LAK on r2SCAN geometries run on amorphous InGaZnO4 of low density (4.75 g/cm³), O atom (bonded to 1 In and 2 Ga at 1.87 to 2.29 Å), defect-free, quenched sample 7 (remark: such values missed their lab check; a learned potential made the glass) finished: C_Q(¹⁷O) = 4.98 MHz